{"formula": "PdIn", "sg": "Pm3̄m", "case": "-3% equibiaxial strain in (111)", "xc": "PET-OMAD-S (machine-learned potential)", "mean atomic volume [A^3/atom]": 17}
{"formula": "SrZn4Ge3", "sg": "P4/mmm", "xc": "r2SCAN+D3(BJ)", "mean atomic volume [A^3/atom]": 19}